DFT results

| compound | case | theory | remark | core-level C 1s binding-energy shift (relative to C bonded to H, 2 C and Ru in gaseous RuCpEt(CO)2) [eV] | initial-state part of the C 1s shift (relative to C bonded to H, 2 C and Ru in gaseous RuCpEt(CO)2) [eV] | final-state (screening) part of the C 1s shift (relative to C bonded to H, 2 C and Ru in gaseous RuCpEt(CO)2) [eV] |
|---|---|---|---|---|---|---|
| α-cristobalite SiO2(101) surface with 4.9 single silanol groups per nm² | C atom (in C7H5O2Ru; bonded to H, 2 C and Ru; one of 5 alike) of the adsorbed product of the step O-H* + RuCpEt(CO)2 → O-Ru(C5H5)(CO)2* + C2H6, at a coverage of 0.61/nm² | r2SCAN ΔSCF on r2SCAN+rVV10 geometries | not checked against measurements; the product may have lower forms | 0.69 | 1.25 | -0.56 |